Ga2O3 (amorphous), O atom (bonded to 3 Ga; 2.89 Å from the defect) at an O vacancy (charge +2; the missing O was bonded to 3 Ga; nearest metals Ga at 2.1 Å, Ga at 2.1 Å, Ga at 2.2 Å, Ga at 3.1 Å and Ga at 3.1 Å); DFT (r2SCAN) (remark: not checked against measurements; a learned potential made the glass; without the cell's charged background, about 0.2 eV higher per unit of positive charge; with the core hole its sign may differ); initial-state contribution to the O 1s binding energy shift from the average over O atoms in the defect-free film 0.17 eV; initial-state O 1s core-level binding energy shift relative to the same atom in the defect-free structure 0.47 eV
amorphous In-Ga-Zn oxide (In:Ga:Zn = 3:1:2), Zn atom (bonded to 4 O; 3.71 Å from the defect) at an O vacancy with one H 4.0 Å away (charge -1; as H on metal; the missing O was bonded to 2 In and 2 Zn; the metals nearest to the vacant site are In at 1.3 Å, In at 1.7 Å, In at 2.8 Å, Zn at 3.8 Å and Ga at 3.8 Å); LAK on r²SCAN geometries (remark: such values missed their lab check; a learned potential made the glass; metals trap two of the electrons, and in HSE06 such forms are almost never as stable as charge +1); ⁶⁷Zn quadrupolar coupling constant C_Q -29.7 MHz
baddeleyite-type HfO2, Si-on-Hf substitution adjacent to H in an interstitial position, net spin 1 μB at charge 0 and 0 μB at charge -1; r²SCAN + one-dimensional multiphonon theory with HSE06 coupling (remark: one charge is never the lowest (negative U); one vibration describes it poorly; such values missed their lab check badly, and real capture can be far faster); direct multiphonon electron capture cross-section at room temperature, charge state 0 1.7e-15 cm²
amorphous phase of La2Si2O7, reaction Si-O + NH3 → Si-NH2 + H-O of one molecule with one Si-O bond, at one 1.71 Å bond picked as typical, with the attacked Si bonded to 4 O, and the leaving O to 2 Si and 1 La at angles of 88° and 127° to the bond; PBE0-D3(BJ) on r²SCAN+rVV10 geometries (remark: a learned potential made the glass; the highest of 2 saddles; a higher saddle may lie on the way); calculated supercell bandgap at the Γ point in the transition state 6.68 eV
Nb_Al defect 2.1 Å beneath the Al/Co-terminated (110) surface of CoAl; r²SCAN+rVV10 on rescaled rev-vdW-DF2 geometries (remark: the same calculation in rev-vdW-DF2 missed its lab check on pure metals; the slab may have a lower magnetic state); substitution energy E_sub (Nb on the Al site, elemental solid reference states) 0.66 eV; E_seg (vs. equivalent site 4.1 Å deep, negative when this site is preferred) -0.50 eV
antiferrodistortive O3SrTi, Al-on-Ti substitution, net spin 1 μB at charge 0 and 0 μB at charge -1; HSE06 + one-dimensional multiphonon theory (remark: one charge is never the lowest (negative U); depends on the cell's size; may include a distortion of the host itself; such values missed their lab check badly, and real capture can be far faster); direct multiphonon electron capture cross-section at room temperature, charge state 0 6.5e-23 cm²; direct multiphonon electron capture cross-section at 150 K, charge state 0 6e-24 cm²; direct multiphonon electron capture cross-section at 450 K, charge state 0 7.2e-22 cm²; direct multiphonon rate coefficient for electron capture at room temperature into the defect with initial charge q = 0 7.5e-16 cm³/s; apparent activation energy for thermally activated electron capture, from σn(T) near 300 K, capture at charge 0 0.13 eV
an adatom of In on free-standing monolayer 1T-PtS2; hybrid DFT (HSE06) (remark: depends on the cell's size; such values missed their lab check); charge-state transition level (0/-) referenced to the VBM 2.76 eV; charge-state transition level (0/-) under the CBM -0.07 eV; Fermi-level position of the 0/-1 charge-state transition, with the vacuum level as zero -4.25 eV
hydroxyl-covered wurtzite-type ZnO(0001) bearing 5.6 bridge-bonded OH groups per square nanometer, Br atom (in Br3Sn; bonded to Sn) of the adsorbed product of the step O-H* + SnBr4 → O-SnBr3* + HBr, coverage 0.92 per nm²; PBEsol ΔSCF on r²SCAN+rVV10 geometries (remark: not checked against measurements; the slab has an unscreened polarization field; the product may have lower forms; less sure, as electrons probably drifted into a level that the hole pulls down); ΔBE(Br 3d5/2) vs. Br bonded to Sn in SnBr4(g) -3.52 eV
AlMo3 (space group Pm-3n, no. 223); DFT (r2SCAN); unit-cell edge length a 4.947 Å; vs observed: a = 4.95 Å (A15)
Si solute at the Σ9 (114)[1-10] STGB in bcc W, substituting for W, 4.69 solute atoms per nm²; LAK + Landauer transport (remark: the same calculation in r2SCAN missed its lab check on pure metals' clean boundaries; may not be converged); added area-specific resistance vs. the undoped boundary 0.98 fΩ m²; resistance-area product 2.53 fΩ m²; mean probability of electron backscattering at the interface 65.9 %; area-normalized Landauer conductance 0.2608 ×10¹⁵ S/m²
wurtzite AlN with Ti on 8.33% of the cation sites and C on 8.33% of the anion sites, stress-free, one quasi-random Al44Ti4C4N44 cell, lowest unconstrained path found for polarization reversal in 48 formula units; DFT (PBEsol) (remark: not checked against measurements); ferroelectric switching barrier 81.6 meV per formula unit
amorphous oxide of In and Zn in the atomic ratio 2:1, O atom (bonded to 2 In and 2 Zn; 3.24 Å from the defect) at interstitial H (charge -1; as H on metal; nearest metals Zn at 1.6 Å, Zn at 2.2 Å, Zn at 2.7 Å, In at 2.8 Å and Zn at 3.0 Å); DFT (r2SCAN) (remark: not checked against measurements; a learned potential made the glass; usually not the lowest form at this charge; includes a lasting rearrangement of the glass; without the cell's charged background, about 0.2 eV higher per unit of positive charge; with the core hole its sign may differ); initial-state contribution to the O 1s binding energy shift from the average over O atoms in the defect-free film -0.48 eV; initial-state O 1s core-level binding energy shift relative to the same atom in the defect-free structure -0.12 eV
Al diffusion in bulk Ir; RPBE (remark: the same calculation in r2SCAN missed its lab check); energy difference between substitutional Al and the most stable state of Al there 0.00 eV; energy of the Al_Ir–v_Ir pair above the most favourable Al configuration there 1.52 eV
monoclinic O2Zr (space group P21/c, no. 14), La-on-Zr substitution adjacent to an Y-on-Zr substitution, charge 0, atom: O with 1 O at 1.50 Å, 2 Zr at 2.13 to 2.82 Å, 1 Y at 2.20 Å and 1 La at 2.57 Å, 2.2 Å from the defect; r²SCAN ΔSCF (remark: such values missed their lab check; less sure, as charge may have moved towards the hole); oxygen 1s core-electron binding energy minus its value at the same site in the defect-free lattice 3.10 eV; O 1s core-level binding energy shift relative to the average over O sites in the perfect crystal 2.88 eV; ΔEB(O 1s) due to final-state effects (vs. the same site in the pristine host) -0.04 eV
Al(N(CH3)2)2(Cp)* → Al(N(CH3)2)2* + (Cp)* on the Al/Ru-terminated RuAl(110) surface; RPBE//rev-vdW-DF2 (remark: an adsorbate's ring lies on the surface, and has nearly left its metal); reaction barrier measured from the adsorbed reactant 0.64 eV
amorphous In-Zn oxide (In:Zn = 1:2), O atom (bonded to 1 In and 3 Zn; to 2 In and 2 Zn without the defect; 2.90 Å from the defect) at interstitial H (charge -1; as a hydroxyl; nearest metals Zn at 2.2 Å, Zn at 2.2 Å, Zn at 2.6 Å, In at 2.7 Å and In at 2.9 Å); DFT (r2SCAN) (remark: not checked against measurements; a learned potential made the glass; it may ionize in a larger cell; metals trap two of the electrons, and in HSE06 such forms are almost never as stable as charge +1; without the cell's charged background, about 0.2 eV higher per unit of positive charge; with the core hole its sign may differ); initial-state contribution to the O 1s binding energy shift from the average over O atoms in the defect-free film -0.04 eV; initial-state O 1s core-level binding energy shift relative to the same atom in the defect-free structure -0.62 eV